Simulation summary

PtNi2V (No. 139) by DFT (r2SCAN) => highest magnetic moment on any atom 0.74 Bohr magnetons, saturation magnetization 0.00 T, absolute spin polarisation at the Fermi level 0.00 %, magnetic energy difference ΔE = E_other − E_FM (lowest-energy other order) -12.8 meV per magnetic atom